AgAlTe2 (I-42d), temperature: 300 by PBEsol → κ_lat,c (300 K, BTE, PBEsol) 2.04 W m⁻¹ K⁻¹
clinopyroxene MgGeO3 (C2/c) by HSE06 → lattice thermal conductivity along the most conductive direction at 300 K from the Boltzmann transport equation with HSE06 15.85 W m⁻¹ K⁻¹
Ag3SbTe4 (I-42m) by r²SCAN+rVV10 → density ρ 6.10 g/cc, E_hull (compound itself excluded from the hull) 81 meV per atom, atomisation energy per atom 2.80 eV per atom, DOS at E_F 0.12 per eV per atom
Ca4ZrN4 (calcium zirconium nitride) (P-1) by an optimally tuned hybrid (PBE-based, with a spin-orbit correction) → calculated energy difference ΔE_g between the smallest direct and fundamental band gaps using the optimally tuned (OT) hybrid 0.08 eV
CuAlGeSe4 (I-4) by r²SCAN → density ρ 4.85 g/cc, E_hull (compound itself excluded from the hull) -4 meV per atom, atomisation energy per atom 3.64 eV per atom; vs lab value: CuAlGeSe4 (tetragonal): density = 4.76 g/cm³ (calculated from lattice parameters, X-ray)
FeO (iron oxide) (C2/c) by HSE06, on the structure from r²SCAN+U → optical dielectric constant ε_∞ calculated with HSE06 4.90; vs lab value: FeO (Fm-3m): electronic permittivity = 11.13 (298 K, IR reflectivity)
CsBeCl3 (cesium beryllium chloride) (R3m) by r²SCAN+rVV10 → mean atomic volume 28.2 A^3/atom
Hf2TiO6 (hafnium titanium oxide) (P4_2/mnm) by HSE06 → calculated smallest direct gap 4.41 eV, density ρ 7.84 g/cc, E_hull (compound itself excluded from the hull) 52 meV per atom
Nd2CoS (neodymium cobalt sulfide) (Cmcm) by r²SCAN+DMFT at 600 K with a fixed double counting (remark: with mostly assumed scattering) → paramagnetic DMFT electronic thermal conductivity at 600 K 21.1 W m⁻¹ K⁻¹
ordered Cd0.2Zn0.8Se (I-4m2) by r²SCAN with independent particles and HSE06's gap → polarization-dependent absorption edge shift 0.07 eV, IPA optical dielectric constant 6.12
K2Ca2Si2O7 (P-31m), (10-10) surface plane by r²SCAN → specific surface energy 0.87 J m⁻²
Y2Ge3 (yttrium germanide) (Immm) by r²SCAN → magnetic moment per atom 0.00 μB/atom